Computed values

With r2SCAN+rVV10, we obtain for a free-standing HfO$_2$ slab (parent phase: antipolar orthorhombic Pbca, orientation: (011), cation layers: 8) (orientation given for a 10.0 × 5.2 × 5.0 Å bulk cell, each surface carrying 6 adsorbed H$_2$O per 72 Å²) (remark: not checked against measurements) an effective coordination number in cation layer 1 from the surface, averaged over both faces of 6.3, an effective coordination number in cation layer 2 from the surface, averaged over both faces of 6.8, an effective coordination number in cation layer 3 from the surface, averaged over both faces of 6.9 and an effective coordination number in cation layer 4 from the surface, averaged over both faces of 6.9.
Calculations on the 6-cation-layer rutile (P42/mnm) GeO$_2$(101) slab in vacuum (2 O per face swapped for 2 F each, both faces, 2×1 cell of area 46 Å²) with r2SCAN+rVV10 (remark: not checked against measurements) yield an effective coordination number in cation layer 1 from the surface, averaged over both faces of 5.1, an effective coordination number in cation layer 2 from the surface, averaged over both faces of 6.0 and an effective coordination number in cation layer 3 from the surface, averaged over both faces of 6.0.
Calculations on an isolated (0001)-oriented La$_2$O$_3$ film with 4 cation layers, taken from the hexagonal P-3m1 structure (Miller-indexed on a 3.9 × 3.9 × 6.1 Å cell, 2×2 surface supercell, 1 × (1 O → 2 Cl) on each face per 53 Å² cell) with r2SCAN+rVV10 (remark: not checked against measurements; the film left that phase as it relaxed, and what it became depends on the search) yield an effective coordination number in cation layer 1 from the surface, averaged over both faces of 5.5 and an effective coordination number in cation layer 2 from the surface, averaged over both faces of 5.9.